formula  space group  method  remark  energy of formation [eV/atom]
Ga4P3As  Pmm2  HSE06  -  -0.5
RuNb2  I4/mmm  PET-MAD-S 1.6 (machine-learned potential)  -  -0.2
Cu2Nb2Sr  I4/mmm  HSE06  -  0.4
PdIrNb2  P4/mmm  r2SCAN  -  -0.5
Zn3Hg3Mg2S8  P3m1  PBEsol  -  -0.7
AlB4As5  R3m  r2SCAN  -  -0.1
Gd2BaO3  C2/m  optPBE-vdW  -  -3.0
In2LiPd  Fm-3m  PBEsol  -  -0.5
Ru5Ge2Si3  P4/mmm  HSE06  doubtful: it includes the strain energy of another functional's geometry  -0.7
Mo3S3Se2Te  Cm  rVV10  -  -0.7
TiCdN2  R-3m  r2SCAN  -  -0.8
Ru4GeSi  P4/mmm  MACE-MPA-0 (machine-learned potential)  -  0.1
Cu2PbSrP2  P-3m1  BEEF-vdW  -  -0.4
CuAg2SbS4  I-42m  MS-B86bl  -  0.0
MoWTa2P4  Amm2  r2SCAN  -  -0.8
HgAgNaSiSeTe3  P1  LDA  -  -0.3
Co4MoMn3  I4/mmm  PBEsol  doubtful  0.0
Na2HgBrCl3  Amm2  BEEF-vdW  -  -1.4
AgCu7  Fm-3m  MACE-MPA-0 (machine-learned potential)  -  0.1
In2Ni4YLa  P-6m2  HSE06  -  -0.4
Cr4MnCoSe8  F-43m  HSE06  not the ground state  -0.9
Al4CuAg2Ir  P3m1  rev-vdW-DF2  doubtful: it includes the strain energy of another functional's geometry  -0.3
VTi3CN3  P4mm  PBEsol  -  -1.5
La4S2TeSeH4  C2/m  PET-OMAD-S (machine-learned potential)  -  -1.4
Ni2TiSi  Fm-3m  PBEsol  -  -0.7
NaCd2AlS4  I-42m  HSE06  -  -1.0
AuCs3O  P6_3/mmc  SevenNet-0+D3(BJ) (machine-learned potential)  -  -0.8
ZnBa2SbO6  Fm-3m  vdW-DF2  -  -2.2
In3GaAsSb3  Pm  PBEsol  -  -0.1
Ga3Co6NbTi2  Immm  PBEsol  -  -0.5
In4NSb2As  Pmm2  PET-OMAD-S (machine-learned potential)  -  0.1
In4AuAg  P4/mmm  r2SCAN  -  -0.2